Simulation summary

Compound & System & Theory & Remark & Reaction energy ΔE$_{r}$ (E$_{FS}$ − E$_{IS}$) [eV] \\
\hline
threefold-coordinated Si atom bonded to two Ge and one O close to the interface between a HfO$_{2}$/SiO$_{2}$ bilayer and Si$_{0.75}$Ge$_{0.25}$(001) epitaxially strained to Si & 0.4 Å into the Si0.75Ge0.25 from interface 4, the lower (001) face of Si0.75Ge0.25 against SiO2, total charge 0, reaction: among the atoms of Si• + H2S, a step that breaks Hf-S and forms Si-S and Hf-H & RPBE & one path at one site in one model; not checked against measurements & 0.33 \\